P63cm GdInO3(11-20) on I-42d CuInS2(101) was studied in r2SCAN+rVV10, where its work of separation equals 0.871 J m⁻², its minimum atom–atom distance between film and substrate equals 2.11 Å and its interfacial dipole shift equals -1.14 eV.
Within r2SCAN+rVV10, V(110) on TiC(001) (rock salt structure) is found to have a work of separation of 4.43 J m⁻², an adhesion work (no more than twice the surface energy of the metal) of 4.43 J m⁻², an equilibrium contact angle of 59.0 degrees and an interfacial distance of 1.75 Å.
Cu(111) on Cs(111) was studied in r2SCAN+rVV10, where its work of separation equals 1.06 J m⁻², its minimum atom–atom distance between film and substrate equals 3.20 Å and its work function difference (film minus the substrate) equals 2.95 eV.
I-42d AgAlS2(101) on C2/m Ga2O3(100) was studied in r2SCAN+rVV10, where its work of separation equals 0.764 J m⁻², its minimum atom–atom distance between film and substrate equals 1.82 Å and its interfacial dipole shift equals 1.20 eV.
C2/m TiO(001) on R-3m RbLaO2(0001) was studied in r2SCAN+rVV10 (remark: this method failed a lab check: work of separation), where its work of separation equals 0.349 J m⁻².
Within r2SCAN+rVV10, Al(100) on PrMg(100) is found to have a work of separation of 2.25 J m⁻², a minimum atom–atom distance between film and substrate of 3.22 Å and a work function difference (film minus the substrate) of 1.68 eV.
Within r2SCAN+rVV10, I41/amd Mo2N(100) on Fm-3m Cu(111) is found to have a work of separation of 3.02 J m⁻², a minimum atom–atom distance between film and substrate of 2.57 Å and a work function difference (film minus the substrate) of -0.899 eV.
Within r2SCAN+rVV10, cubic C(100) on Ca3Ti2O7(100), lattice match 2 is found to have a work of separation of 1.99 J m⁻² and a minimum atom–atom distance between film and substrate of 1.29 Å.
Within r2SCAN+rVV10, Ag(111) in contact with tungsten carbide-structured TaN(10−10) is found to have a work of separation of 1.34 J m⁻², an adhesion work (no more than twice the surface energy of the metal) of 1.34 J m⁻², an equilibrium contact angle of 85.2 degrees and an interfacial distance of 2.29 Å.
Within r2SCAN+rVV10, P-62m NaO(10-10) on P2/c InNbO4(110), fit 2 is found to have a work of separation of 1.58 J m⁻², a minimum atom–atom distance between film and substrate of 2.11 Å and an interfacial dipole shift of -0.992 eV.
GeSe(100) on RbHoS2(11-20) was studied in r2SCAN+rVV10, where its work of separation equals 0.492 J m⁻², its minimum atom–atom distance between film and substrate equals 2.39 Å and its interfacial dipole shift equals 1.18 eV.
Y2GeO5(10-1) on SnO2(110) was studied in r2SCAN+rVV10, where its work of separation equals 1.42 J m⁻², its minimum atom–atom distance between film and substrate equals 2.06 Å and its interfacial dipole shift equals -1.28 eV.